With r2SCAN, we obtain for the (010) face of Sc3Ir2Co [No. 65] (20.1-Å-thick slab) a mean nearest-neighbour (NN) spacing of 2.723 Å, a film thickness (nucleus to nucleus) of 18.13 Å and a separation of the closest pair of atoms of 2.652 Å.

With r2SCAN, we obtain for the (100) face of In2Ga2BAs5 [No. 119] (7.9-Å-thick slab) a mean nearest-neighbour (NN) spacing of 2.377 Å, a film thickness (nucleus to nucleus) of 7.072 Å and a separation of the closest pair of atoms of 2.042 Å.